At the r2SCAN level, MgHfIr2 (P4/mmm) shows a unscreened plasma energy of free electrons of 2.84 eV, a least unscreened plasma energy over polarisations of 2.34 eV, a lowest plasmon of 16.68 eV, a plasmonic quality −ε1/ε2 at 633 nm of 0.03, a sunlight absorbed by an opaque piece of 42 % and a daylight through a 10 nm film of 21 %.
At the r2SCAN level, Fe6GaGe (P-6m2) shows a unscreened plasma energy of free electrons of 4.53 eV, a least unscreened plasma energy over polarisations of 4.04 eV, a lowest plasmon of 18.31 eV, a plasmonic quality −ε1/ε2 at 633 nm of 0.03, a sunlight absorbed by an opaque piece of 39 % and a daylight through a 10 nm film of 21 %.